{"compound": "RaSr2S3 (radium strontium sulfide)", "space_group": "P-3m1", "system": "(11-20) surface, slab thickness = 8.7 Å", "method": "DFT (PBEsol)", "conduction band minimum below the vacuum level [eV]": 1.88}
{"compound": "NiGe4", "space_group": "P4/nbm", "system": "(101) surface, 3.8 Å film", "method": "HSE06 hybrid DFT", "computed bandgap [eV]": 0.00}
{"compound": "wolframite-type O4ScTa", "system": "Mn_Ta center, site fraction 1/8", "method": "r2SCAN meta-GGA", "energy of substitution [eV]": 6.53}
{"compound": "güggenite (Cu2MgO3)", "method": "N12", "electronic density of states near the Fermi level (within about 0.4 eV) [states/eV per atom]": 0.367}
{"compound": "tetragonal AgGaS2", "system": "Pt_Ag center, 25% Pt-doped", "method": "AM05", "total spin magnetic moment of the cell [μB]": 0.906, "largest on-site spin moment [μB]": 0.426}
{"compound": "Ta2CoSi2 (tantalum cobalt silicide)", "space_group": "Immm", "method": "r2SCAN meta-GGA", "bulk modulus [GPa]": 241}
{"compound": "Sc2Pt4AlSi3 (scandium platinum aluminum silicide)", "space_group": "P-4m2", "system": "Sb_Si center (8-fold site), site fraction 1/12", "method": "r2SCAN meta-GGA", "electronic density of states near the Fermi level (within about 0.4 eV) [states/eV per atom]": 0.484}
{"compound": "Zr2Ni3CuGa2 intermetallic", "space_group": "P3m1", "system": "(11-20) surface, slab thickness = 8.2 Å", "method": "HSE06 hybrid DFT", "electronic density of states near the Fermi level (within about 0.2 eV) [states/eV per atom]": 0.472}
{"compound": "C2GaNb4P", "space_group": "P-6m2", "system": "neutral V_P center, 32-atom cell, μi = μi(pure element)", "method": "HSE06 hybrid DFT", "remark": "doubtful: it includes the strain energy of another functional's geometry", "E_form [eV]": 3.02}
{"compound": "rutile GeO2", "space_group": "P42/mnm", "method": "DD-RSH-CAM", "computed largest energy gap near the Fermi level [eV]": 5.427, "computed energy separation between the highest filled and lowest empty states [eV]": 5.427, "lab value": "band gap 4.68 eV (rutile)"}
{"compound": "RhCo2Al4 intermetallic", "space_group": "R-3m", "system": "neutral V_Co center, 28-atom cell, μi = μi(pure element)", "method": "DFT (PBEsol)", "E_form [eV]": 0.87}
{"compound": "PbFCl-type ClGdO", "system": "(100) surface, slab thickness = 7.8 Å", "method": "HSE03", "computed bandgap [eV]": 5.29}
{"compound": "Ir2Al3", "space_group": "P-3m1", "system": "neutral Al interstitial, 45-atom cell, Al-rich", "method": "HSE06 hybrid DFT", "remark": "doubtful: it includes the strain energy of another functional's geometry", "E_form [eV]": -1.34}
{"compound": "In4Ga3AlAs8", "space_group": "Pm", "system": "neutral In vacancy (site 1 of 4), 32-atom cell", "method": "r2SCAN meta-GGA", "average outward displacement of the defect's nearest neighbors [angstrom]": -0.327, "largest atomic shift in the host crystal [angstrom]": 0.389}
{"compound": "GaIn3SSe3", "space_group": "Pm", "system": "nanosheet, 2L", "method": "rVV10", "remark": "doubtful", "ionization potential (IP) [eV]": 5.69}
{"compound": "NiAu3 intermetallic", "space_group": "P4/mmm", "method": "mBEEF", "remark": "doubtful: the average over energy may be far from the value at the Fermi level itself, and can even change the other way", "electronic density of states near the Fermi level (within about 0.4 eV) [states/eV per atom]": 0.891}
{"compound": "MgAuSb (magnesium gold antimonide)", "system": "film with its surfaces parallel to the (110) planes, roughly 11 angstroms thick, using the ordered phase's crystallographic axes, outermost magnesium atoms replaced by zinc", "method": "DFT (PBEsol)", "electronic density of states near the Fermi level (within about 0.2 eV) [states/eV per atom]": 0.218}
{"compound": "KMnF4 (potassium manganese fluoride)", "space_group": "P21/c", "system": "(010) surface, slab thickness = 11.5 Å", "method": "PBEsol+U", "remark": "doubtful: it includes the strain energy of another functional's geometry", "specific surface energy [J/m2]": 0.38}
{"compound": "Au4In3Sb", "space_group": "Pmm2", "system": "Hg substituting for Au (next to 2 Au, 3 In and 4 Sb), 6.25% Hg", "method": "r2SCAN meta-GGA", "electronic density of states near the Fermi level (within about 0.4 eV) [states/eV per atom]": 0.318}
{"compound": "Mg3Ga2Al intermetallic", "space_group": "Ibam", "system": "(010) surface, slab thickness = 21.3 Å", "method": "HSE06 hybrid DFT", "computed bandgap [eV]": 0.00}
{"compound": "Mg2CdZnSe4 (magnesium cadmium zinc selenide)", "space_group": "P3m1", "method": "HSE06 hybrid DFT", "a-axis lattice constant [angstrom]": 4.201, "lattice parameter c [angstrom]": 13.72, "D_calc [g/cm3]": 4.293, "average nearest-neighbor distance ⟨dNN⟩ [angstrom]": 2.548, "closest atom–atom distance [angstrom]": 2.473}
{"compound": "HgSe4SiTl2", "space_group": "I-42m", "system": "neutral V_Hg center, 32-atom cell, μi = μi(pure element)", "method": "r2SCAN+rVV10+SOC", "remark": "doubtful: it includes the strain energy of another functional's geometry", "E_form [eV]": 2.15}
{"compound": "CdHgZn2Te4 (cadmium mercury zinc telluride)", "space_group": "P-4m2", "system": "Sb_Hg center, site fraction 1/4", "method": "DFT (PBEsol)", "energy of substitution [eV]": 1.94}
{"compound": "Fe2CoNi3", "space_group": "P-3m1", "method": "MEAM (force field)", "V/N [Å³/atom]": 11.3}